Computed values

compound; symmetry; case; method; remark; result
amorphous InGaZnO4; -; "H atom (neighbours Zn at 1.64 Å (which has 3 O), In at 2.08 Å (6 O); nearest O at 2.41 and 2.65 Å) at an O vacancy holding one H (charge -1; as H on metal; the missing O was bonded to 2 In, 1 Ga and 1 Zn; nearest metals In at 1.6 Å, In at 2.0 Å, Zn at 2.2 Å, Ga at 3.3 Å and Ga at 3.4 Å)"; DFT-r2SCAN; "such values missed their lab check, which had only other elements; a learned potential made the glass; metals trap two of the electrons, and in HSE06 such forms are almost never as stable as charge +1"; "²H quadrupolar coupling constant (C_Q) 0.071 MHz; ηQ 0.06"
α-quartz SiO2; P3221; Al on Si's site next to interstitial Cu, charge -1, spin 1/2, about C2 symmetry, nucleus: O with 2 Si at 1.59 to 1.65 Å, 3.54 Å from the atom with the most spin, mean of 2 alike; DFT-HSE06; this charge is never the stable one; "¹⁷O isotropic hyperfine coupling constant -11.5 MHz; ¹⁷O anisotropic HFCC A_aniso (A∥ = A_iso + 2A_aniso) -1.90 MHz; ¹⁷O quadrupole coupling constant -5.49 MHz; quadrupolar asymmetry parameter ηQ 0.42; Voronoi spin population of the atom 0.013 electrons; s-projected spin magnetization within the atom's PAW sphere 0.001 electrons"